First-principles data

transition-state theory on optB88-vdW//r2SCAN+rVV10 gives the reaction [C6H4N3]* + Mo(CO)6 → [C6H4N3]Mo(CO)5* + CO at a full inhibitor layer of benzotriazole (bound by benzotriazole → C6H4N3* + ½ H2; 5.0 per nm²) on bare TiN(100) (1.78 nm² cell, gas at 10 Pa) (remark: not checked against measurements; from a constrained structure, not a true saddle; with estimated vibrations) an Arrhenius activation energy of the reaction from the adsorbed state at 250 °C of 6.58 eV, a log10 of the first-order rate constant for reaction of the adsorbed species, in s⁻¹, at 250 °C of -52.8 and a base-10 logarithm of the reactive sticking coefficient, 250 °C of -65.4.

transition-state theory on ωB97M-V//r2SCAN+rVV10 predicts that the reaction [C2H3O2]* + CoCp(CO)2 → [C2H3O2]Co(C5H5)(CO)* + CO (CoCp(CO)2 = dicarbonyl(cyclopentadienyl)cobalt) at a full inhibitor layer of acetic acid (bound by AcOH + OH* → C2H3O2* + H2O; 3.4 per nm²) on non-crystalline SiO2 with 4.1 surface OH groups per square nanometer (1.45 nm² cell, gas at 10 Pa) (remark: not checked against measurements; an unconfirmed saddle; its electronic state is in doubt; one patch of a glass that a learned potential made; the slab has a lower form; with estimated vibrations) has an Arrhenius activation energy of the reaction from the adsorbed state at 250 °C of 1.62 eV, a log10 of the first-order rate constant for reaction of the adsorbed species, in s⁻¹, at 250 °C of -2.8, a lg(k_rev/s⁻¹), T = 250 °C of 11.3 and a base-10 logarithm of the reactive sticking coefficient, 250 °C of -14.1.